Simulation summary

trigonal ordered Mg0.25Zn0.75O [#156], +1.5% uniaxial strain along [0001] by DFT (PBEsol) => volume 11.9 Å³ per atom